Within r2SCAN meta-GGA, a Cr atom occupying a Mn lattice site in SrMnP (P4/nmm) (site fraction 1/8) (remark: doubtful: the run may have ended in a false, metastable or unconverged electronic or spin state) is found to have a density of states within about 0.4 eV of the Fermi level of 0.508 states/eV per atom, a spin polarisation near the Fermi level of -28.90 % and a largest spin moment on one atom of 2.650 μB.
Ba4GeP (Fddd) was studied in HSE06 hybrid DFT, where its density of states within about 0.4 eV of the Fermi level equals 0.453 states/eV per atom.
Within HSE06 hybrid DFT, Sb substituting for P in rock-salt InP (Fm-3m) (1 in 16) is found to have a density of states within about 0.4 eV of the Fermi level of 0.395 states/eV per atom.
Within DFT (PBEsol), a Sb atom occupying a Nb lattice site in NiAs-type niobium monosulfide (site fraction 1/24) is found to have a density of states within about 0.4 eV of the Fermi level of 0.616 states/eV per atom.
Within r2SCAN meta-GGA, a Zn atom occupying a Cu lattice site in AgCu2O4 (C2/c) (site fraction 1/8) is found to have a density of states within about 0.4 eV of the Fermi level of 0.351 states/eV per atom.
Within r2SCAN meta-GGA, a Cd atom occupying an Al lattice site (5-fold site) in Ba2MgAl3Ge4 (C222) (site fraction 1/9) is found to have a density of states within about 0.4 eV of the Fermi level of 0.255 states/eV per atom.
Within HISS, a Fe atom occupying a Pt lattice site in ZrPtSi (P63mc) (site fraction 1/12) is found to have a density of states within about 0.4 eV of the Fermi level of 0.175 states/eV per atom.
Cu5ZnO8 (F-43m) was studied in BLYP, where its density of states within about 0.4 eV of the Fermi level equals 0.655 states/eV per atom, its spin polarisation near the Fermi level equals 30.91 % and its largest spin moment on one atom equals 0.681 μB.
Li substituting for Ag (site 2 of 3) in Ca4MgAg3 (P4/mmm) (1 in 12) was studied in HSE06 hybrid DFT, where its density of states within about 0.4 eV of the Fermi level equals 0.637 states/eV per atom.
A Sn atom occupying a Si lattice site (site 2 of 2) in WTiSi2C4 (P3m1) (Sn doping level: 5.56%) was studied in r2SCAN meta-GGA (remark: doubtful: the cells may differ in a second way, such as a distortion that only some of them made, so their differences needn't come from the stated change), where its density of states within about 0.4 eV of the Fermi level equals 0.223 states/eV per atom.
Within r2SCAN meta-GGA, W2TiVO8 (P2/m) (remark: not the ground state) is found to have a density of states within about 0.4 eV of the Fermi level of 0.376 states/eV per atom, a spin polarisation near the Fermi level of 42.46 % and a largest spin moment on one atom of 1.759 μB.
Within rVV10, a neutral Ne interstitial in Sn3Te4 (R-3m) (28-atom cell) (remark: doubtful) is found to have a density of states within about 0.4 eV of the Fermi level of 0.552 states/eV per atom.
Within r2SCAN meta-GGA, RuPd7Pt (Imm2) (remark: doubtful) is found to have a density of states within about 0.4 eV of the Fermi level of 0.975 states/eV per atom, a largest spin moment on one atom of 2.445 μB and an energy of mixing from RuPt8 and RuPd8 in the I4/mmm structure of -10.64 meV/atom.
Within r2SCAN+SOC, a Ni atom occupying a Li lattice site in Li2MgIn (Fm-3m) (site fraction 1/16) is found to have a density of states within about 0.4 eV of the Fermi level of 0.293 states/eV per atom.
Within BEEF-vdW, a neutral Zn-on-Cu antisite (site 1 of 2) in Ca2Cu3Zn (Fmmm) (36-atom cell) is found to have a density of states within about 0.4 eV of the Fermi level of 0.470 states/eV per atom.
BaNbP2O8 (P-3m1) was studied in HSE06 hybrid DFT, where its density of states within about 0.4 eV of the Fermi level equals 0.235 states/eV per atom.